DFT results

## ScNi2Al3 [P63/mmc], neutral Al-on-Ni antisite, 48-atom cell, from the pure elements
r2SCAN results
E_f: 1.16 eV

## monoclinic PtNiZn3 [C2/c], (001) surface, 4.3 Å thick film
r2SCAN+rVV10 results
remark: doubtful: it includes the strain energy of another functional's geometry
E_surf: 1.59 J/m2

## tetragonal Sc2TiGa9 [P4/mmm], neutral scandium self-interstitial, 24 atoms per supercell, pure elements as reference
SCAN+rVV10 results
remark: doubtful: it includes the strain energy of another functional's geometry
E_f: 2.21 eV

## rhombohedral ordered Rb2S0.5Se0.5 [R-3m]
PET-MAD-S 1.6 (machine-learned potential) results
min. optical phonon freq. at Γ (imag. as negative): 41.34 cm⁻¹

## triclinic Zn4HfSn3O12 [P-1]
LAK results
remark: doubtful: it includes the strain energy of another functional's geometry
formation energy referenced to the Pnma phases of ZnHfO3 and ZnSnO3: -0.278 meV per atom

## Pb3Sn2SeTe4 [Imm2]
r2SCAN+rVV10 results
volume: 32.2 Å³/atom

## monoclinic Li2CaI4 [C2/m], (110) surface, 17.3 Å thick film
TASK results
VBM depth below vacuum: 6.91 eV

## tetragonal SnZn2HgS4 [P-42m]
HSE06 results
volume: 24.5 Å³/atom